Relaxed structures from a DFT study of an adatom of Ni on free-standing monolayer GeS (puckered)

They can include metastable forms and reference structures, such as a clean host or a free molecule. Learned potentials proposed many of the starting structures, and made any amorphous part.

A slab (Ge50NiS50, charge +1, net moment 1 μB), relaxed in r2SCAN+rVV10:
101
Lattice="17.6653 0 0 0 23.0312 0 0 0 19" pbc="T T F"
Ge 17.655 22.953 7.839
Ge 3.591 4.644 7.932
Ge 3.528 18.317 7.911
Ge 17.644 18.298 7.885
Ge 3.547 22.968 7.866
Ge 14.141 4.527 8.019
Ge 7.101 4.569 7.982
Ge 10.617 4.56 8.004
Ge 17.613 4.613 7.951
Ge 10.612 9.134 7.998
Ge 14.119 9.15 7.992
Ge 3.546 9.156 7.965
Ge 7.091 9.154 7.988
Ge 17.655 9.154 7.97
Ge 3.537 13.726 7.957
Ge 7.07 13.747 7.982
Ge 14.12 13.745 7.976
Ge 17.657 13.725 7.953
Ge 10.595 13.76 7.991
Ge 7.053 18.383 7.98
Ge 10.587 18.392 7.988
Ge 14.122 18.37 7.961
S 1.765 21.315 8.041
Ge 7.077 23.027 7.978
Ge 10.596 23.008 7.991
Ge 14.115 23.018 7.974
S 1.781 3.048 8.138
S 1.76 16.727 8.233
S 5.294 21.399 8.249
S 15.897 21.393 8.229
S 8.85 2.948 8.301
S 12.373 2.932 8.319
S 15.926 2.916 8.345
S 5.31 2.97 8.283
S 1.769 7.544 8.263
S 5.318 7.55 8.283
S 8.844 7.53 8.307
S 12.374 7.521 8.314
S 15.888 7.545 8.293
S 1.765 12.126 8.268
S 5.308 12.133 8.283
S 12.355 12.15 8.305
S 15.886 12.134 8.281
S 8.837 12.15 8.305
S 15.878 16.739 8.261
S 5.294 16.759 8.288
S 8.817 16.79 8.306
S 12.355 16.786 8.299
S 8.82 21.406 8.295
S 12.366 21.4 8.287
S 0.108 0.687 10.175
S 3.5 0.761 10.196
S 3.499 19.086 10.235
S 17.653 19.059 10.205
S 10.6 0.644 10.308
S 14.143 0.636 10.302
S 7.054 0.68 10.292
S 7.072 5.242 10.291
S 10.609 5.234 10.313
S 14.149 5.226 10.317
S 0.01 5.261 10.262
S 3.539 5.26 10.251
S 0 9.836 10.275
S 3.534 9.834 10.272
S 7.073 9.839 10.294
S 10.603 9.837 10.301
S 14.129 9.844 10.296
S 3.525 14.434 10.264
S 17.661 14.434 10.259
S 7.059 14.457 10.29
S 10.593 14.477 10.296
S 14.126 14.456 10.283
S 7.027 19.111 10.287
S 10.588 19.102 10.293
S 14.15 19.1 10.268
Ge 1.728 20.577 10.296
Ge 1.757 2.478 10.438
Ge 15.899 20.705 10.538
Ge 15.874 2.249 10.639
Ge 8.85 2.271 10.607
Ge 12.359 2.253 10.622
Ge 5.357 2.352 10.588
Ge 12.375 6.842 10.62
Ge 1.774 6.88 10.567
Ge 5.314 6.868 10.585
Ge 8.845 6.851 10.612
Ge 15.9 6.864 10.595
Ge 1.768 11.443 10.579
Ge 5.301 11.442 10.59
Ge 8.838 11.447 10.61
Ge 15.899 11.447 10.59
Ge 12.363 11.451 10.61
Ge 1.759 16.031 10.555
Ge 5.284 16.039 10.594
Ge 15.899 16.041 10.575
Ge 8.82 16.073 10.609
Ge 12.365 16.072 10.604
Ge 5.275 20.719 10.554
Ge 8.819 20.708 10.601
Ge 12.365 20.7 10.593
Ni 1.859 22.684 11.161

A slab (Ge50NiS50, charge +1, net moment 1 μB), relaxed in r2SCAN+rVV10:
101
Lattice="17.6653 0 0 0 23.0312 0 0 0 19" pbc="T T F"
S 15.845 21.164 7.578
Ge 0.041 18.203 7.68
Ge 14.113 22.921 7.703
Ge 14.114 18.31 7.787
Ge 10.535 0.002 7.922
Ge 0.007 13.684 7.902
Ge 3.554 13.714 7.948
Ge 10.594 13.74 7.95
Ge 14.121 13.693 7.901
Ge 3.514 18.387 7.924
Ge 7.05 18.415 7.942
Ge 10.587 18.395 7.907
Ge 7.018 0.011 8.038
Ge 0.025 9.128 8.037
Ge 7.091 9.1 8.046
Ge 10.575 9.122 8.027
Ge 14.134 9.127 8.026
Ge 7.062 13.75 7.964
Ge 3.478 0.114 8.134
Ge 7.057 4.536 8.147
Ge 10.636 4.505 8.144
Ge 14.15 4.588 8.102
Ge 3.552 9.117 8.064
S 15.877 16.701 8.092
S 12.317 21.394 8.082
Ge 3.525 4.516 8.161
Ge 0.064 4.629 8.183
S 1.807 16.681 8.153
S 5.283 16.808 8.25
S 8.821 16.804 8.244
S 12.356 16.773 8.224
S 8.791 21.413 8.247
S 1.785 12.109 8.275
S 5.319 12.124 8.306
S 12.347 12.114 8.266
S 15.895 12.099 8.251
S 8.828 12.155 8.299
S 1.667 21.502 8.27
S 5.219 21.464 8.319
S 8.847 2.922 8.421
S 12.445 2.89 8.434
S 15.96 3.035 8.448
S 1.781 7.523 8.422
S 5.32 7.509 8.388
S 8.847 7.481 8.392
S 12.352 7.534 8.356
S 15.916 7.528 8.376
Ge 17.428 22.912 8.35
S 5.292 2.92 8.492
S 1.732 2.925 8.555
Ge 15.995 20.573 9.816
S 17.641 18.996 9.979
S 14.397 0.441 10.085
S 14.197 19.186 10.104
S 14.132 14.447 10.192
S 17.653 14.444 10.19
S 3.534 14.463 10.245
S 10.602 14.488 10.247
S 3.461 19.102 10.24
S 7.044 19.105 10.247
S 10.639 19.129 10.201
S 10.639 0.549 10.278
S 0.004 9.869 10.324
S 3.55 9.864 10.35
S 7.085 9.851 10.334
S 10.594 9.865 10.318
S 14.129 9.859 10.315
S 7.062 14.507 10.256
S 7.088 0.587 10.383
S 7.083 5.225 10.443
S 10.635 5.208 10.432
S 3.558 5.293 10.444
S 14.121 5.333 10.392
Ge 15.892 16.053 10.438
Ge 12.37 20.791 10.407
S 3.489 0.621 10.482
S 17.663 5.282 10.49
Ge 1.753 16.048 10.482
Ge 12.383 16.062 10.531
Ge 1.656 20.66 10.511
Ge 1.776 11.479 10.601
Ge 5.324 11.469 10.623
Ge 8.835 11.477 10.615
Ge 12.36 11.473 10.588
Ge 15.894 11.478 10.581
Ge 5.284 16.095 10.558
Ge 8.836 16.107 10.551
Ge 5.256 20.697 10.594
Ge 8.826 20.701 10.552
Ni 16.529 22.661 10.593
Ge 12.461 2.051 10.652
Ge 8.869 2.186 10.699
Ge 8.859 6.827 10.709
Ge 1.794 6.907 10.746
Ge 5.342 6.884 10.707
Ge 12.338 6.911 10.674
Ge 15.891 6.936 10.701
Ge 5.328 2.182 10.785
Ge 15.662 2.558 10.761
Ge 1.981 2.497 10.897
S 17.6 1.322 11.422

A slab (Ge50NiS50, charge +2), relaxed in HSE06:
101
Lattice="17.7165 0 0 0 23.2662 0 0 0 19" pbc="T T F"
Ge 17.636 4.655 7.893
Ge 3.701 4.767 7.904
S 1.852 3.11 7.979
Ge 10.602 4.724 8.045
Ge 14.065 4.698 7.994
Ge 7.205 4.762 8.017
S 15.851 2.981 8.081
S 5.427 3.139 8.237
Ge 7.091 23.183 8.2
Ge 10.626 23.167 8.208
Ge 14.157 23.169 8.234
S 12.342 3.08 8.336
Ge 0.005 9.238 8.327
Ge 3.493 9.246 8.287
Ge 7.062 9.335 8.278
Ge 14.208 9.317 8.286
Ge 10.673 9.395 8.26
Ge 3.541 23.257 8.252
Ge 0.016 0.071 8.424
S 8.878 3.099 8.387
S 8.876 7.774 8.448
Ge 0.007 13.893 8.43
Ge 3.533 13.879 8.43
Ge 7.072 13.857 8.411
Ge 10.615 13.857 8.407
Ge 14.191 13.893 8.416
Ge 7.068 18.533 8.418
Ge 10.63 18.528 8.417
Ge 14.182 18.521 8.429
S 5.28 7.616 8.47
S 12.424 7.719 8.481
Ge 0.008 18.54 8.452
Ge 3.533 18.538 8.45
S 1.756 7.554 8.568
S 15.949 7.622 8.559
S 8.85 21.594 8.626
S 5.297 12.248 8.712
S 8.837 12.221 8.705
S 1.766 12.263 8.717
S 12.414 12.271 8.698
S 15.959 12.271 8.711
S 12.421 21.611 8.678
S 5.262 21.693 8.718
S 1.768 16.944 8.796
S 5.299 16.941 8.779
S 8.846 16.948 8.769
S 12.405 16.93 8.766
S 15.96 16.942 8.787
S 15.982 21.721 8.751
S 1.772 21.767 8.811
Ge 2.161 2.911 10.242
Ge 15.767 2.37 10.313
S 3.481 5.037 10.334
S 14.15 5.234 10.347
S 17.664 5.16 10.299
S 7.11 0.827 10.434
S 7.142 5.426 10.372
S 10.624 5.405 10.37
S 10.618 0.797 10.454
S 14.07 0.928 10.528
S 3.591 1.182 10.492
Ge 5.55 2.613 10.608
S 3.525 9.849 10.603
S 7.053 9.835 10.628
S 0.003 9.863 10.632
S 10.648 9.902 10.612
S 14.188 9.898 10.616
S 17.566 0.939 10.738
Ge 8.881 2.414 10.72
Ge 12.247 2.532 10.687
Ge 5.369 6.929 10.715
Ge 12.415 6.936 10.745
Ge 8.914 7.059 10.736
S 0.002 14.571 10.743
S 3.541 14.567 10.739
S 7.081 14.559 10.714
S 10.619 14.556 10.71
S 14.176 14.57 10.727
S 0.006 19.345 10.749
S 3.54 19.327 10.747
S 7.072 19.347 10.705
S 10.624 19.326 10.705
S 14.18 19.314 10.719
Ge 1.781 6.739 10.793
Ge 15.856 6.828 10.8
Ni 0.056 3.111 10.987
Ge 1.769 11.476 10.986
Ge 5.287 11.465 10.983
Ge 8.844 11.469 10.985
Ge 12.42 11.517 10.982
Ge 15.959 11.498 10.986
Ge 5.308 20.929 11.038
Ge 8.856 20.948 10.963
Ge 12.401 20.906 11.009
Ge 1.772 16.17 11.088
Ge 5.315 16.165 11.07
Ge 8.85 16.163 11.057
Ge 12.393 16.163 11.057
Ge 15.947 16.172 11.081
Ge 1.784 20.914 11.107
Ge 15.933 20.916 11.064

A slab (Ge50NiS50, charge +2, net moment 2 μB), relaxed in HSE06:
101
Lattice="17.7165 0 0 0 23.2662 0 0 0 19" pbc="T T F"
Ge 0.045 0.002 7.816
Ge 14.128 0 7.816
Ge 0.082 4.728 7.945
Ge 14.091 4.728 7.945
Ge 0.006 18.459 7.86
Ge 14.167 18.46 7.86
S 15.945 21.608 7.935
Ge 7.087 0.029 7.981
Ge 3.592 0.062 7.955
Ge 10.582 0.062 7.954
Ge 3.564 4.618 8.024
Ge 10.61 4.618 8.023
Ge 7.087 4.653 8.022
Ge 0.018 9.232 8.001
Ge 3.567 9.223 8.029
Ge 7.087 9.196 8.041
Ge 10.606 9.224 8.029
Ge 14.156 9.233 8.001
Ge 0.006 13.825 7.982
Ge 14.168 13.826 7.982
Ge 3.55 13.858 8.01
Ge 7.087 13.879 8.021
Ge 10.623 13.858 8.01
Ge 3.538 18.573 7.973
Ge 7.087 18.593 7.995
Ge 10.635 18.574 7.974
S 15.945 3.14 8.077
S 1.783 21.702 8.199
S 12.39 21.701 8.199
S 1.756 2.994 8.316
S 5.327 3.015 8.314
S 8.847 3.015 8.314
S 12.418 2.994 8.315
S 1.788 7.615 8.33
S 12.386 7.615 8.33
S 15.945 7.616 8.289
S 1.784 12.245 8.332
S 12.39 12.246 8.332
S 15.945 12.232 8.313
S 15.945 16.911 8.265
S 1.771 16.952 8.321
S 5.306 17.001 8.343
S 8.867 17.001 8.343
S 12.402 16.953 8.322
S 5.311 21.69 8.286
S 8.863 21.69 8.286
S 5.313 7.586 8.361
S 8.861 7.586 8.36
S 5.323 12.272 8.361
S 8.851 12.273 8.361
Ge 15.945 20.801 10.083
S 14.271 0.768 10.166
S 17.618 0.768 10.167
S 14.193 19.38 10.184
S 17.697 19.38 10.184
S 3.543 0.729 10.287
S 7.088 0.703 10.303
S 10.632 0.729 10.286
Ge 15.944 2.628 10.346
S 3.53 5.271 10.337
S 7.087 5.289 10.344
S 10.644 5.271 10.336
S 14.182 5.31 10.266
S 17.708 5.31 10.267
S 0.001 9.917 10.306
S 3.549 9.927 10.331
S 7.087 9.921 10.338
S 10.625 9.927 10.33
S 14.173 9.917 10.306
S 3.539 14.623 10.31
S 10.634 14.623 10.31
S 14.178 14.58 10.285
S 17.712 14.58 10.285
S 7.087 14.655 10.315
S 3.503 19.386 10.265
S 7.087 19.367 10.288
S 10.67 19.386 10.266
Ge 1.789 21.013 10.505
Ge 12.385 21.013 10.505
Ge 5.35 2.334 10.619
Ge 8.825 2.334 10.619
Ge 1.869 2.389 10.609
Ge 12.306 2.388 10.608
Ge 1.779 6.919 10.625
Ge 12.395 6.92 10.624
Ge 15.945 6.947 10.585
Ge 1.772 11.528 10.636
Ge 12.402 11.528 10.636
Ge 15.945 11.524 10.622
Ge 1.755 16.182 10.631
Ge 5.306 16.239 10.643
Ge 8.868 16.239 10.643
Ge 12.418 16.182 10.631
Ge 15.945 16.165 10.593
Ge 5.317 20.972 10.594
Ge 8.856 20.972 10.594
Ge 5.313 6.897 10.662
Ge 8.861 6.897 10.662
Ge 5.32 11.534 10.661
Ge 8.853 11.534 10.661
Ni 15.944 22.891 11.184

A slab (Ge50NiS50, charge +2, net moment 2 μB), relaxed in HSE06:
101
Lattice="17.7165 0 0 0 23.2662 0 0 0 19" pbc="T T F"
Ge 0 18.251 7.642
Ge 0 0.075 7.823
Ge 7.124 0.033 8.004
Ge 10.593 0.033 8.004
Ge 3.626 0.11 7.967
Ge 14.091 0.11 7.968
Ge 0 4.692 8.04
Ge 3.586 4.658 8.035
Ge 14.131 4.658 8.035
Ge 0 13.793 8.006
Ge 3.565 13.829 8.046
Ge 14.151 13.829 8.046
Ge 3.524 18.538 7.993
Ge 14.193 18.538 7.994
Ge 7.104 4.631 8.056
Ge 10.612 4.631 8.056
Ge 0 9.214 8.057
Ge 3.561 9.216 8.071
Ge 7.096 9.216 8.091
Ge 10.62 9.216 8.09
Ge 14.156 9.216 8.071
Ge 7.089 13.887 8.092
Ge 10.627 13.887 8.092
Ge 7.079 18.663 8.108
Ge 10.637 18.664 8.108
S 1.776 21.717 8.079
S 15.941 21.717 8.081
S 1.776 3.041 8.301
S 5.325 3.006 8.336
S 12.392 3.005 8.336
S 15.94 3.041 8.301
S 1.822 16.845 8.25
S 15.894 16.845 8.25
S 5.31 21.704 8.286
S 8.858 21.662 8.337
S 12.407 21.704 8.287
S 8.858 2.999 8.353
S 1.779 7.605 8.375
S 5.325 7.602 8.399
S 8.858 7.601 8.407
S 12.391 7.602 8.398
S 15.937 7.605 8.375
S 1.788 12.229 8.366
S 15.928 12.229 8.366
S 5.342 12.261 8.417
S 8.858 12.302 8.442
S 12.374 12.261 8.417
S 5.297 17.051 8.452
S 8.858 17.079 8.456
S 12.42 17.052 8.453
S 0 19.176 9.914
S 0 0.799 10.169
Ge 1.616 20.813 10.179
Ge 16.101 20.814 10.181
S 3.528 0.705 10.285
S 7.087 0.689 10.323
S 10.629 0.689 10.324
S 14.188 0.705 10.285
S 0 14.563 10.305
S 3.435 19.483 10.34
S 14.282 19.483 10.341
S 0 5.295 10.35
S 3.542 5.279 10.353
S 7.087 5.275 10.373
S 10.63 5.275 10.373
S 14.174 5.279 10.353
S 0 9.916 10.359
S 3.548 9.921 10.376
S 7.093 9.924 10.397
S 10.623 9.924 10.397
S 14.168 9.921 10.375
S 3.539 14.595 10.351
S 14.177 14.595 10.351
S 7.083 14.677 10.39
S 10.634 14.677 10.39
S 7.039 19.45 10.392
S 10.677 19.45 10.392
Ge 5.345 2.316 10.632
Ge 12.372 2.316 10.632
Ge 1.873 2.424 10.58
Ge 15.844 2.424 10.58
Ge 1.756 16.162 10.601
Ge 15.96 16.162 10.601
Ge 5.313 21.114 10.61
Ge 12.403 21.114 10.611
Ge 8.858 2.312 10.653
Ge 1.78 6.912 10.672
Ge 5.325 6.893 10.696
Ge 8.858 6.89 10.705
Ge 12.392 6.893 10.695
Ge 15.936 6.912 10.672
Ge 1.773 11.52 10.679
Ge 5.32 11.523 10.718
Ge 8.858 11.529 10.738
Ge 12.396 11.523 10.718
Ge 15.944 11.52 10.679
Ge 5.283 16.212 10.741
Ge 12.433 16.212 10.741
Ge 8.858 16.278 10.739
Ge 8.858 21.042 10.669
Ni 0.002 22.175 11.358

A slab (Ge50NiS50, charge +1, net moment 1 μB), relaxed in HSE06:
101
Lattice="17.7165 0 0 0 23.2662 0 0 0 19" pbc="T T F"
Ge 0 23.019 7.653
Ge 0 4.626 7.773
Ge 7.083 0.009 7.95
Ge 7.101 4.632 7.888
Ge 10.615 4.632 7.888
Ge 3.575 4.666 7.87
Ge 14.141 4.666 7.87
Ge 0 9.298 7.885
Ge 3.569 9.281 7.875
Ge 7.097 9.262 7.886
Ge 10.619 9.262 7.886
Ge 14.147 9.281 7.875
Ge 0 13.885 7.873
Ge 3.553 13.887 7.883
Ge 7.093 13.888 7.895
Ge 10.623 13.888 7.895
Ge 14.163 13.887 7.883
Ge 0 18.499 7.85
Ge 3.561 18.52 7.877
Ge 14.156 18.52 7.877
Ge 7.089 18.554 7.911
Ge 10.627 18.554 7.911
Ge 3.53 23.205 7.883
Ge 14.187 23.206 7.884
Ge 10.635 0.009 7.95
S 1.771 3.026 8.09
S 15.946 3.027 8.089
S 1.812 21.524 8.123
S 15.905 21.525 8.124
S 5.307 3.032 8.189
S 8.858 3.014 8.215
S 12.41 3.033 8.189
S 5.321 7.649 8.185
S 8.858 7.641 8.195
S 12.395 7.649 8.185
S 1.778 7.671 8.173
S 15.938 7.672 8.173
S 1.776 12.278 8.187
S 5.322 12.278 8.199
S 8.858 12.275 8.205
S 12.394 12.278 8.199
S 15.94 12.278 8.187
S 1.783 16.916 8.18
S 5.335 16.93 8.214
S 12.382 16.93 8.214
S 15.933 16.916 8.18
S 8.858 16.958 8.232
S 5.308 21.663 8.262
S 8.859 21.678 8.268
S 12.41 21.663 8.263
S 0 0.539 9.934
S -0.001 5.429 10.086
S 0 19.234 10.148
S 3.474 0.756 10.208
S 7.058 0.751 10.243
S 10.659 0.752 10.243
S 14.244 0.758 10.209
S 3.54 5.346 10.171
S 7.086 5.333 10.189
S 10.63 5.333 10.189
S 14.176 5.346 10.171
S 0 9.967 10.181
S 3.545 9.962 10.177
S 7.087 9.955 10.188
S 10.629 9.955 10.188
S 14.171 9.962 10.177
S 0 14.598 10.17
S 3.546 14.599 10.182
S 7.091 14.598 10.197
S 10.625 14.598 10.197
S 14.17 14.598 10.182
S 3.544 19.25 10.179
S 14.173 19.249 10.18
S 7.085 19.299 10.211
S 10.632 19.299 10.211
Ge 1.645 2.194 10.28
Ge 16.073 2.195 10.278
Ge 1.764 20.837 10.448
Ge 15.952 20.836 10.448
Ge 5.296 2.379 10.5
Ge 8.858 2.351 10.53
Ge 12.42 2.38 10.5
Ge 8.858 6.95 10.495
Ge 1.843 7.021 10.46
Ge 5.333 6.956 10.483
Ge 12.383 6.956 10.483
Ge 15.873 7.022 10.459
Ge 1.778 11.582 10.484
Ge 5.323 11.571 10.497
Ge 8.858 11.566 10.502
Ge 12.393 11.571 10.496
Ge 15.938 11.582 10.484
Ge 1.773 16.203 10.483
Ge 5.319 16.201 10.509
Ge 8.858 16.203 10.525
Ge 12.398 16.201 10.509
Ge 15.944 16.203 10.483
Ge 5.296 20.863 10.545
Ge 8.858 20.901 10.549
Ge 12.421 20.863 10.546
Ni 0 3.582 11.347

A slab (Ge50NiS50, charge +1, net moment 1 μB), relaxed in HSE06:
101
Lattice="17.7165 0 0 0 23.2662 0 0 0 19" pbc="T T F"
Ge 3.544 18.489 7.84
Ge 17.706 18.482 7.828
Ge 0 23.188 7.809
Ge 3.545 23.199 7.824
Ge 7.093 0.002 7.931
Ge 7.113 4.602 7.921
Ge 10.638 4.6 7.933
Ge 14.165 4.586 7.931
Ge 3.613 4.705 7.852
Ge 17.647 4.693 7.857
Ge 3.558 9.25 7.886
Ge 7.112 9.243 7.912
Ge 10.634 9.224 7.922
Ge 14.151 9.244 7.912
Ge 17.702 9.251 7.887
Ge 3.549 13.859 7.881
Ge 7.094 13.881 7.907
Ge 10.627 13.895 7.916
Ge 14.162 13.88 7.902
Ge 17.709 13.859 7.879
Ge 7.078 18.572 7.919
Ge 10.624 18.59 7.932
Ge 14.171 18.564 7.906
Ge 10.629 23.254 7.942
Ge 14.166 23.261 7.925
S 1.775 3.132 8.024
S 1.773 21.548 8.046
S 5.315 3.007 8.228
S 8.869 2.985 8.242
S 12.402 2.978 8.247
S 15.959 2.986 8.249
S 1.772 7.639 8.176
S 5.333 7.641 8.206
S 8.865 7.616 8.235
S 12.402 7.615 8.236
S 15.929 7.642 8.208
S 1.771 12.26 8.194
S 5.326 12.268 8.21
S 8.864 12.286 8.234
S 12.391 12.286 8.232
S 15.931 12.268 8.207
S 1.77 16.903 8.171
S 5.32 16.94 8.22
S 15.93 16.931 8.205
S 8.85 16.987 8.248
S 12.396 16.983 8.242
S 5.307 21.642 8.211
S 12.409 21.648 8.24
S 15.95 21.633 8.198
S 8.847 21.651 8.246
S 0.109 0.77 10.111
S 3.464 0.809 10.122
S 0.001 19.255 10.144
S 7.069 0.707 10.237
S 10.632 0.678 10.25
S 14.195 0.687 10.238
S 0.004 5.34 10.167
S 3.543 5.339 10.166
S 7.085 5.308 10.218
S 10.635 5.302 10.232
S 14.184 5.303 10.223
S -0.001 9.946 10.188
S 3.544 9.944 10.187
S 10.631 9.949 10.218
S 7.093 9.951 10.211
S 14.168 9.954 10.211
S 3.54 14.585 10.182
S 7.084 14.613 10.207
S 10.626 14.636 10.214
S 14.169 14.614 10.202
S 17.714 14.587 10.179
S 3.524 19.27 10.157
S 7.053 19.323 10.22
S 10.626 19.324 10.23
S 14.197 19.315 10.207
Ge 1.767 2.551 10.317
Ge 1.754 20.754 10.278
Ge 8.873 2.303 10.546
Ge 12.397 2.294 10.549
Ge 15.923 2.323 10.543
Ge 5.358 2.368 10.527
Ge 5.325 6.941 10.502
Ge 8.865 6.917 10.533
Ge 12.404 6.915 10.535
Ge 15.939 6.941 10.503
Ge 1.773 6.961 10.474
Ge 1.772 11.552 10.496
Ge 5.315 11.552 10.509
Ge 8.863 11.558 10.531
Ge 12.397 11.56 10.531
Ge 15.944 11.555 10.508
Ge 1.769 16.179 10.484
Ge 5.303 16.189 10.519
Ge 8.849 16.227 10.539
Ge 12.404 16.228 10.534
Ge 15.949 16.192 10.508
Ge 5.289 20.914 10.502
Ge 8.848 20.925 10.541
Ge 12.409 20.92 10.535
Ge 15.959 20.905 10.49
Ni 1.816 22.89 11.191

A slab (Ge50NiS50), relaxed in HSE06:
101
Lattice="17.7165 0 0 0 23.2662 0 0 0 19" pbc="T T F"
Ge 10.658 18.473 8.019
Ge 14.183 18.514 8.048
Ge 14.16 9.25 8.144
Ge 0.015 13.881 8.109
Ge 3.543 13.892 8.118
Ge 7.074 13.896 8.109
Ge 10.634 13.885 8.099
Ge 14.19 13.874 8.097
Ge 7.133 18.521 8.053
Ge 0.01 18.583 8.096
Ge 3.556 18.621 8.126
Ge 7.155 23.203 8.109
Ge 10.641 23.22 8.107
Ge 14.144 23.238 8.089
Ge 17.663 23.203 8.06
Ge 0.022 4.57 8.238
Ge 10.6 4.645 8.182
Ge 14.174 4.632 8.206
Ge 0.011 9.236 8.162
Ge 3.542 9.22 8.179
Ge 7.056 9.215 8.171
Ge 10.601 9.228 8.151
S 1.779 21.589 8.194
Ge 3.501 4.516 8.303
Ge 7.01 4.564 8.25
S 8.891 16.866 8.328
S 5.421 21.542 8.327
S 15.895 21.581 8.303
Ge 3.656 23.221 8.302
S 1.78 12.28 8.44
S 5.307 12.29 8.442
S 8.846 12.294 8.422
S 12.412 12.276 8.412
S 15.963 12.274 8.424
S 12.434 16.88 8.351
S 1.791 17.007 8.424
S 5.298 16.987 8.414
S 15.98 16.951 8.397
S 8.908 21.588 8.39
S 12.406 21.611 8.374
S 8.843 3.019 8.483
S 12.384 3.041 8.46
S 1.771 7.625 8.506
S 5.296 7.607 8.519
S 8.832 7.621 8.492
S 12.389 7.64 8.473
S 15.935 7.647 8.459
S 1.734 2.909 8.638
S 5.267 2.924 8.615
S 15.94 3.011 8.563
S 7.162 19.186 10.329
S 10.67 19.203 10.312
S 14.176 19.245 10.333
S 17.51 0.481 10.427
S 7.166 0.62 10.433
S 10.643 0.652 10.411
S 14.126 0.662 10.404
S -0.001 9.975 10.45
S 10.619 9.987 10.431
S 14.17 9.98 10.433
S 0.018 14.633 10.395
S 3.545 14.646 10.402
S 7.085 14.649 10.394
S 10.646 14.607 10.386
S 14.197 14.612 10.386
S 0.006 19.366 10.387
S 3.53 19.428 10.422
S 7.068 5.306 10.534
S 10.616 5.332 10.485
S 14.158 5.35 10.494
S 17.688 5.366 10.507
S 3.541 9.981 10.462
S 7.078 9.984 10.45
Ge 1.747 20.983 10.468
S 3.515 5.312 10.57
Ge 8.882 16.245 10.646
Ge 15.887 20.922 10.616
S 3.885 0.207 10.679
Ge 12.377 2.268 10.735
Ge 1.769 11.586 10.743
Ge 5.311 11.592 10.743
Ge 8.849 11.597 10.724
Ge 12.398 11.592 10.714
Ge 15.945 11.585 10.728
Ge 1.778 16.247 10.709
Ge 12.418 16.216 10.663
Ge 15.956 16.227 10.692
Ge 5.32 16.254 10.704
Ge 8.903 20.79 10.668
Ge 12.4 20.831 10.654
Ge 5.435 20.932 10.651
Ge 8.883 2.248 10.758
Ge 15.879 2.267 10.836
Ge 1.757 6.949 10.815
Ge 5.297 6.915 10.826
Ge 8.837 6.927 10.795
Ge 12.378 6.951 10.777
Ge 15.924 6.978 10.764
Ge 5.332 2.111 10.89
Ge 1.409 2.321 10.932
Ni 1.82 0.065 10.981

A slab (Ge50NiS50, net moment 2 μB), relaxed in HSE06:
101
Lattice="17.7165 0 0 0 23.2662 0 0 0 19" pbc="T T F"
Ge 0.001 18.367 7.492
S 1.826 21.527 7.702
S 15.881 21.508 7.683
Ge 3.553 0.001 7.803
Ge 0.001 13.839 7.781
Ge 3.558 13.86 7.809
Ge 7.086 13.889 7.844
Ge 10.628 13.888 7.843
Ge 14.159 13.858 7.806
Ge 14.158 18.544 7.75
Ge 3.552 18.557 7.764
Ge 7.085 18.561 7.789
Ge 10.626 18.556 7.784
Ge 7.099 23.224 7.847
Ge 10.616 23.222 7.844
Ge 14.162 23.254 7.792
Ge 0.001 9.225 7.941
Ge 3.549 9.219 7.942
Ge 7.103 9.214 7.935
Ge 10.617 9.213 7.935
Ge 14.171 9.219 7.942
Ge 7.068 4.568 8.038
Ge 10.656 4.567 8.038
S 1.816 16.869 7.97
S 15.902 16.867 7.966
Ge 0.003 4.612 8.148
Ge 3.5 4.565 8.07
Ge 14.223 4.565 8.072
S 1.783 12.256 8.143
S 15.935 12.256 8.142
S 8.855 16.949 8.098
S 12.396 16.944 8.092
S 5.313 16.954 8.1
S 5.31 21.63 8.072
S 8.857 21.592 8.092
S 12.402 21.624 8.067
Ge 17.704 23.037 8.147
S 5.33 12.269 8.17
S 8.857 12.294 8.18
S 12.386 12.269 8.168
S 8.862 2.971 8.314
S 1.771 7.629 8.303
S 5.328 7.623 8.274
S 8.86 7.602 8.288
S 12.393 7.623 8.275
S 15.949 7.629 8.303
S 5.285 2.966 8.352
S 12.439 2.965 8.351
S 1.731 2.991 8.511
S 15.993 2.992 8.513
S -0.001 19.191 9.737
Ge 1.599 20.914 9.932
Ge 16.095 20.89 9.914
S -0.001 14.625 10.047
S 14.235 19.319 10.044
S 3.537 14.636 10.085
S 14.178 14.635 10.082
S 7.081 14.656 10.125
S 10.632 14.655 10.124
S 3.469 19.336 10.056
S 7.062 19.282 10.072
S 10.65 19.278 10.068
S 3.462 0.507 10.168
S 7.095 0.542 10.179
S 10.628 0.539 10.177
S 14.266 0.498 10.158
S 0.001 10.009 10.211
S 3.551 9.999 10.215
S 7.094 9.993 10.211
S 10.624 9.994 10.211
S 14.168 10 10.214
S 7.085 5.304 10.32
S 10.637 5.303 10.321
S 3.56 5.389 10.334
S 14.162 5.387 10.336
Ge 1.762 16.247 10.298
Ge 15.952 16.246 10.295
S 0.003 5.388 10.415
Ge 5.299 16.256 10.397
Ge 8.857 16.267 10.401
Ge 12.414 16.255 10.391
Ge 5.281 20.908 10.367
Ge 8.857 20.869 10.387
Ge 12.43 20.901 10.361
Ge 1.779 11.619 10.462
Ge 5.327 11.608 10.479
Ge 8.859 11.608 10.487
Ge 12.392 11.609 10.478
Ge 15.939 11.619 10.461
Ge 5.273 2.065 10.582
Ge 8.863 2.149 10.565
Ge 12.457 2.057 10.577
Ge 8.861 6.907 10.594
Ge 1.797 7.005 10.624
Ge 5.35 6.966 10.585
Ge 12.372 6.965 10.586
Ge 15.925 7.004 10.624
Ni 17.675 22.665 10.58
Ge 2.056 2.447 10.828
Ge 15.673 2.44 10.829
S 0.009 1.414 11.508
